Calculated properties

According to PBE0@PBE, a two-dimensional structure of molybdenum(IV) telluride has a valence band maximum below the vacuum level of 5.31 eV.